| Formula | Space group | Method | Theoretical bandgap [eV] |
|---|---|---|---|
| orthorhombic K4ZnBi2 | C2221, No. 20 | HSE06 | 0.91 |